DFT results

r2SCAN+U gives Fe2O(PO4) in C2/c an E_f of -2.08 eV atom⁻¹. r²SCAN predicts that Pt2ThSi2 in P4/nmm, #129 has an E_f of -1.19 eV atom⁻¹. r²SCAN gives Sn4Rh in P3_121, #152 an E_f of -0.22 eV atom⁻¹. r2SCAN+U predicts that a substitutionally disordered alloy of Ba2V0.75Fe0.25O4 in P2_1/c, #14 has an E_f of -2.89 eV atom⁻¹. r²SCAN predicts that AgAsF7 in Pnma, #62 has an E_f of -1.97 eV atom⁻¹. r2SCAN+rVV10 gives Ni3CaSr in P3m1, #156 an E_f of -0.04 eV atom⁻¹. r²SCAN gives a substitutionally disordered alloy of Sr0.917Ca0.083Ta2O6 in Pnma, #62 an E_f of -3.29 eV atom⁻¹. r2SCAN+rVV10 predicts that Ba8Rh3S in R-3m has an E_f of -0.53 eV atom⁻¹. r²SCAN gives a substitutionally disordered alloy of B0.969Al0.031As in F-43m, #216 an E_f of -0.09 eV atom⁻¹. r2SCAN+rVV10 gives CrCoSe4 in P2/m, #10 an E_f of -0.45 eV atom⁻¹. r²SCAN predicts that a substitutionally disordered alloy of Sr3Al2Sn0.5Si1.5 in Immm, #71 has an E_f of -0.51 eV atom⁻¹. r2SCAN+U gives a substitutionally disordered alloy of Mg0.75Mn0.25V2O4 in I4_1/a, #88 an E_f of -2.63 eV atom⁻¹. r2SCAN+rVV10 predicts that a substitutionally disordered alloy of Se0.938Fe0.062O2 in P4_2/mbc, #135 (remark: The cell didn't keep the structure that is given, since its atoms moved up to 1.2 Å from their sites and it was strained by 5%, so its values are those of a distorted form) has an E_f of -0.77 eV atom⁻¹. r2SCAN+rVV10 gives a random alloy of HfSe0.333S2.667 in P21/m an E_f of -1.37 eV atom⁻¹. r²SCAN predicts that a substitutionally disordered alloy of CaRu0.25Rh0.75O3 in Pnma, #62 has an E_f of -1.96 eV atom⁻¹. r²SCAN gives Mg2K2Si2O7 in P-31m, #162 an E_f of -2.82 eV atom⁻¹. r²SCAN predicts that a random alloy of Y5Ge1.5Ga1.5 in P63/mcm has an E_f of -0.77 eV atom⁻¹. r²SCAN gives Zr3Ba4O10 in I4/mmm, #139 an E_f of -3.51 eV atom⁻¹. r2SCAN+rVV10 gives a substitutionally disordered alloy of Sr3Si0.375Ge0.625O in Pnma, #62 an E_f of -1.60 eV atom⁻¹. r2SCAN+rVV10 gives RhCrTe4 in P2/m, #10 an E_f of -0.38 eV atom⁻¹. r2SCAN+U gives a substitutionally disordered alloy of (Ni0.25Co0.75)2GeO4 in Fd-3m, #227 an E_f of -1.58 eV atom⁻¹. r2SCAN+rVV10 gives WMo2O8 in P-3m1 an E_f of -2.07 eV atom⁻¹. r²SCAN gives HgCuAgGeS4 in I-4, #82 an E_f of -0.33 eV atom⁻¹. r²SCAN gives a substitutionally disordered alloy of SrHf0.25Sn0.75O3 in I4/mcm, #140 (remark: The cell didn't keep the structure that is given, since the atoms of one kind of site moved 0.32 Å together, so its values are those of a distorted form) an E_f of -2.78 eV atom⁻¹. r²SCAN predicts that a substitutionally disordered alloy of AlScN (86.7% Al) in P6_3mc, #186 has an E_f of -1.63 eV atom⁻¹. r²SCAN predicts that a substitutionally disordered alloy of LaCu0.5Pt0.5Ge2 in Cmcm, #63 has an E_f of -0.84 eV atom⁻¹. r²SCAN gives a random alloy of RuSi0.733Al0.267 in Pm-3m an E_f of -0.73 eV atom⁻¹. r2SCAN+rVV10 gives TaIrSe4 in Cm an E_f of -0.74 eV atom⁻¹. r2SCAN+rVV10 predicts that a substitutionally disordered alloy of (Bi0.9335Ga0.0665)2Te3 in R-3m, #166 has an E_f of -0.26 eV atom⁻¹. r²SCAN gives a substitutionally disordered alloy of ZnSn0.125Ge0.875P2 in I-42d, #122 an E_f of -0.28 eV atom⁻¹. r2SCAN+rVV10 gives a substitutionally disordered alloy of V0.762Ti0.238Te2 in C2/m, #12 an E_f of -0.54 eV atom⁻¹. r2SCAN+rVV10 gives Bi3SCl7 in P3m1, #156 an E_f of -1.08 eV atom⁻¹.